Simulation summary

Calculations on the V_Si–H_i pair in α-quartz silicon(IV) oxide in P3221 (charge -2, spin 1/2, about C1 symmetry, nucleus: O with 2 Si at 1.58 to 1.87 Å, 2.3 Å from the atom with the most spin) with HSE06 yield a ¹⁷O HFC principal value Aii (lowest in magnitude) of -49.5 MHz, an intermediate-magnitude principal value of the ¹⁷O hyperfine tensor of -49.6 MHz, a ¹⁷O principal hyperfine coupling constant (largest in magnitude) of -86.1 MHz and a core-polarization contribution to the ¹⁷O isotropic hyperfine coupling constant of 8.94 MHz.

Calculations on *CH3CH2C → *CH3CHC + *H over Rh(211) with RPBE//rev-vdW-DF2 (remark: not checked against measurements) yield a reaction energy at infinite separation of the adsorbed species of 0.25 eV.

Calculations on an O atom (neighbours Ga at 1.93 Å (which has 4 O), In at 2.18 Å (5 O), In at 2.24 Å (6 O), In at 2.24 Å (5 O); 2.46 Å from the defect) at an O vacancy holding one H (charge +1; as H on metal; the missing O was bonded to 1 In, 2 Ga and 1 Zn; nearest metals Ga at 1.8 Å, In at 2.0 Å, Ga at 2.5 Å, Zn at 2.6 Å and Ga at 3.7 Å) in a-InGaZnO (In:Ga:Zn = 1:2:1) with r2SCAN (remark: not checked against measurements; a learned potential made the glass; without the cell's charged background, about 0.2 eV higher per unit of positive charge; with the core hole its sign may differ) yield an initial-state O 1s core-level shift (CLS) from the mean O binding energy in the defect-free film of 1.19 eV and an initial-state contribution to the O 1s binding energy shift, referenced to the same atom with no defect present of 0.43 eV.

Calculations on O-vacancy defect in a-In-Ga-Zn-O of metal composition In:Ga:Zn = 2:3:1 (atomic) (number of atoms: 174, sample index: 1) with r2SCAN + transition-state theory (remark: a learned potential made the glass; not checked against measurements) yield a common logarithm of the defect's diffusion coefficient in cm² s⁻¹, charge state +2, 100 °C of -23.7, a common logarithm of the defect's diffusion coefficient in cm² s⁻¹, charge state +2, 200 °C of -18.8, a common logarithm of the defect's diffusion coefficient in cm² s⁻¹, charge state +2, 300 °C of -15.7 and a common logarithm of the defect's diffusion coefficient in cm² s⁻¹, charge state +2, 400 °C of -13.5.

Calculations on the gas-phase dissociation BH2I → BH2 + I with B2GP-PLYP-D3(BJ)//ωB97X-D3(BJ) (remark: not checked against measurements) yield a 0 K bond dissociation energy of 3.62 eV.

With rev-vdW-DF2//r2SCAN+rVV10, we obtain for the reaction HfCp(NMe2)3 → C11H22HfN3* + H* (by C-H scission; HfCp(NMe2)3 = (cyclopentadienyl)tris(dimethylamido)hafnium) at a full inhibitor layer of CF3COOH (bound by CF3COOH → C2OF3* + O* + ½ H2; 3.4 per nm²) on clean tungsten (110) surface (surface cell area 1.48 nm²) (remark: not checked against measurements) a TS energy relative to separated reactants of -1.18 eV and a change in transition-state energy on inhibition, inhibited minus uninhibited, most favourable site on each surface of 1.49 eV.

With PBEsol, we obtain for w-GaN ((0001) film, 0% epitaxial strain) (remark: not checked against measurements) a unit-cell parameter a of 3.183 angstrom and a c lattice parameter of 5.186 angstrom.

With HSE06 on r2SCAN geometries, we obtain for a Ga atom (bonded to 5 O; 3.87 Å from the defect) at an O vacancy holding one H (charge +1; as H on metal; the missing O was bonded to 2 In and 1 Ga; nearest metals In at 2.0 Å, In at 2.2 Å, Ga at 2.9 Å, Ga at 3.1 Å and Zn at 3.2 Å) in amorphous InGaZnO4 of low density (5.53 g/cm³) (remark: such values missed their lab check; a learned potential made the glass) a C_Q(⁷¹Ga) of 23.9 MHz.